the reaction Al(C2H5)3Cl* + Cu* → Al(C2H5)2Cl* + Cu(C2H5)* on Al-terminated θ-CuAl2(001) by harmonic transition-state theory on RPBE//rev-vdW-DF2 (remark: the surface itself rearranges; the path may rise further; only an estimate, as no saddle converged) -> log10(kf/s⁻¹) at 200 °C, per site at unit coverages 8.3, log10(kf/s⁻¹) at 300 °C, per site at unit coverages 9.1, log10(kf/s⁻¹) at 400 °C, per site at unit coverages 9.6
hexagonal GaN, Ta(Ga) defect, charge +2, no free-carrier scattering, averaged over directions by r2SCAN + T-matrix and Boltzmann transport (remark: this method missed its lab check on dopants that give free carriers; the defect's scattering is probably a little low) -> κph (T = 300 K, n_def = 1 × 10¹⁷ cm⁻³) 240 W/m·K, κL at 300 K with 1 × 10¹⁸ defects/cm³ 235 W/m·K, lattice thermal conductivity at 300 K for a defect concentration of 1 × 10¹⁹ cm⁻³ 198 W/m·K, κ_latt(300 K) at a defect concentration of 1×10²⁰ cm⁻³ 101 W/m·K, kL (300 K, defect conc. 1e21 cm⁻³) 33.7 W/m·K